Compound & Space group & System & expt. & Method & Remark & Result \\
\hline
MoVS4 & Cm & - & - & LDA & - & density of states within about 0.2 eV of the Fermi energy 0.543 states/eV per atom \\
trigonal ordered In$_{0.75}$Ga$_{0.25}$P$_{0.25}$As$_{0.75}$(11$\bar{2}$0) surface & P3m1 & 6.3 Å slab & - & HSE06 & - & E$_{surf}$ 0.54 J/m^2 \\
AgZnGaS3 & Cm & (010) surface, 9.5 Å film & - & HSE06 & - & calculated band gap 2.89 eV \\
2H-CdI$_{2}$ & - & sheet, thickness of 4 layers & - & rev-vdW-DF2 & - & energy of cleavage 0.22 J/m^2 \\
La2W2O9 & P-1 & P substituting for O (site 7 of 9), 1 in 18 & - & PBEsol+SOC & - & net spin magnetic moment per cell 0.998 Bohr magnetons; maximum spin magnetic moment on a single atom 0.318 Bohr magnetons; maximum absolute m$_{orb}$ over all atomic sites 0.003 Bohr magnetons \\
tetragonal Ni$_{6}$GeTe$_{2}$(100) surface & I4mm & 7.4 Å slab & - & PBEsol & - & average nearest-neighbor distance ⟨d$_{NN}$⟩ 2.404 angstrom; film thickness (nucleus to nucleus) 6.880 angstrom; separation of the closest pair of atoms 2.302 angstrom \\
monoclinic CuAgNb$_{2}$O$_{6}$ & P2$_{1}$ & - & - & HSE06 & doubtful: it includes the strain energy of another functional's geometry & mixing energy relative to CuNbO$_{3}$ and AgNbO$_{3}$ in the P21/c structure 21.92 meV atom⁻¹ \\
Ba4BiTeO & P21/m & neutral Bi vacancy, 28-atom cell, from the pure elements & - & PET-OMat-S (machine-learned potential) & - & defect formation enthalpy ΔH$_{f}$ 2.95 eV \\
monoclinic Si(010) surface & C2/m & 7.7 Å slab, dangling bonds saturated with H & bulk Si (phase not stated): smallest direct gap = 3.4 eV (4.2 K, at Γ point) & LDA & - & calculated min. direct gap 2.221 eV \\
trigonal CsMnVCl$_{6}$ & P312 & Cu$_{i}^{0}$ center, 27-atom supercell, referenced to the pure elements & - & optPBE-vdW & doubtful: it includes the strain energy of another functional's geometry & defect formation enthalpy ΔH$_{f}$ 0.53 eV \\
monoclinic La$_{2}$RhAl$_{4}$Ge$_{2}$ & C2/m & - & - & HISS & - & density of states within about 0.4 eV of the Fermi energy 0.313 states/eV per atom \\
LaAlGeO5 & C2/c & neutral La vacancy, 32-atom cell & - & N12 & - & net spin magnetic moment per cell 3.002 Bohr magnetons; maximum spin magnetic moment on a single atom 0.665 Bohr magnetons \\
Mg2CdZn2O5 & C2 & neutral Zn vacancy, 30-atom cell, from the pure elements & - & BLYP & doubtful: it includes the strain energy of another functional's geometry & defect formation enthalpy ΔH$_{f}$ 6.19 eV \\
rhombohedral B$_{2}$PSb & R3m & Si$_{P}$ center (site 2 of 2), substitution level 1/18 & - & HSE06 & - & calculated widest band gap in the vicinity of the Fermi level 0.905 eV; calculated energy gap between occupied and unoccupied states 0.000 eV \\
rhombohedral GeSb$_{2}$Te$_{4}$ & R3m & Fe$_{Sb}$ center (site 2 of 2), substitution level 1/8 & - & r2SCAN+rVV10 & doubtful: the moment doesn't fit the electron count, so bands are partly filled on this k-mesh & net spin magnetic moment per cell 3.899 Bohr magnetons; maximum spin magnetic moment on a single atom 3.447 Bohr magnetons \\
cubic Li$_{2}$PtH$_{6}$(111) surface & Fm$\bar{3}$m & 11.4 Å slab & - & PBEsol & - & calculated min. direct gap 3.273 eV \\
tetragonal LuGe$_{2}$TaO$_{8}$ & I$\bar{4}$ & V$_{Ge}^{0}$ center (site 1 of 2), 24-atom supercell & - & mTASK & doubtful & calculated widest band gap in the vicinity of the Fermi level 2.299 eV \\
orthorhombic Au$_{4}$InBi & Cmcm & Pb$_{In}$ center, Pb doping level: 25% & - & r2SCAN & - & unit cell dimension a 3.840 angstrom; b 19.10 angstrom; average of the 6 shortest interatomic distances from the doping site 3.001 angstrom; relative change in volume per atom 1.110 % \\
Sr2Cu2CoO2S2 & I4/mmm & (100) surface, 7.6 Å film & - & HSE06 & - & maximum spin magnetic moment on a single atom 2.555 Bohr magnetons \\
orthorhombic KAgCO$_{3}$ & Ibca & Si$_{C}$ center, substitution level 1/4 & - & HSE06 & - & calculated widest band gap in the vicinity of the Fermi level 3.594 eV; calculated energy gap between occupied and unoccupied states 3.594 eV \\
monoclinic CsAgTeS$_{3}$(001) surface & P2$_{1}$/c & 4.1 Å slab & - & HISS+SOC & - & VBM depth below vacuum 5.21 eV \\
KLiS & - & (100) film, about 13 Å thick, with Cs for the outermost K & - & PBEsol & - & average nearest-neighbor distance ⟨d$_{NN}$⟩ 2.650 angstrom; thickness between the outermost atoms 11.65 angstrom; distance from a substituted site to the nearest host atom in the film 3.320 angstrom \\
tetragonal Ti$_{3}$Au$_{4}$Al(100) surface & I4/mmm & 4.4 Å slab & - & HISS & - & density of states within about 0.2 eV of the Fermi energy 0.333 states/eV per atom; spin polarization ratio near the Fermi energy -53.40 %; maximum spin magnetic moment on a single atom 1.547 Bohr magnetons \\
cubic V$_{2}$MoCr & Fm$\bar{3}$m & - & - & r2SCAN & - & V/N 13.3 Å3/atom \\
MnPdP & P4/nmm & (100) surface, 5.4 Å film & - & HSE06 & - & calculated band gap 0.00 eV \\
orthorhombic InSbSe$_{3}$ & Cmc2$_{1}$ & sheet, thickness of 2 layers & - & SCAN & - & electron affinity (EA) 4.73 eV \\
CaCo2P2 & P3221 & As substituting for P, 16.7% As & - & PBEsol & - & calculated energy gap between occupied and unoccupied states 0.000 eV \\
orthorhombic La$_{6}$Ag$_{3}$Au & Amm2 & - & - & r2SCAN & - & average distance between Ag and its 8 nearest neighbours 3.290 angstrom \\
tetragonal Mn$_{2}$Zr$_{2}$CGe$_{2}$ & I4/mmm & - & - & r2SCAN & - & V/N 15.6 Å3/atom \\
tetragonal Sr$_{2}$ZnGa$_{4}$Ge$_{3}$ & P$\bar{4}$m2 & V$_{Ga}^{0}$ center (site 3 of 3), 30-atom supercell & - & r2SCAN+SOC & - & density of states within about 0.4 eV of the Fermi energy 0.267 states/eV per atom \\
triclinic Mg$_{5}$Rh$_{4}$Ga$_{2}$ & P$\bar{1}$ & V$_{Rh}^{0}$ center (11-fold site), 33-atom supercell, referenced to the pure elements & - & r2SCAN & - & defect formation enthalpy ΔH$_{f}$ 1.90 eV \\
orthorhombic Mg$_{2}$SiO$_{4}$ & Cmc2$_{1}$ & Cu$_{Mg}$ center (4-fold site), substitution level 1/20 & undoped Mg2SiO4 (forsterite, Pnma): optical gap = 7.5 eV (single crystal, onset of absorption, possibly excitonic, band gap may be higher, optical transmission) & HISS & - & calculated widest band gap in the vicinity of the Fermi level 5.139 eV; calculated energy gap between occupied and unoccupied states 5.139 eV; net spin magnetic moment per cell 1 Bohr magnetons; maximum spin magnetic moment on a single atom 0.770 Bohr magnetons \\